DFT results

r2SCAN meta-GGA run on InGa5PAs5 [P3m1], neutral Ga vacancy (site 5 of 5), 36-atom cell (remark: doubtful: the moment doesn't fit the electron count, so bands are partly filled on this k-mesh) finished: net spin moment of the cell = 0.845 μB, largest spin moment on one atom = 0.057 μB
r2SCAN meta-GGA run on HfMoN2 [P-6m2], (11-20) face, 4.4 Å thick layer finished: surface energy = 2.51 J/m²
DFT (PBEsol) run on Tl2NiSnTe4 [I-42m], (100) surface, 8.4 Å film finished: work function = 4.73 eV
r2SCAN meta-GGA run on CaPd3O4 [Pm-3n], neutral O vacancy, 32-atom cell finished: mean outward shift of the defect site's first shell of neighbours = -0.197 Å, largest shift of a host atom = 0.197 Å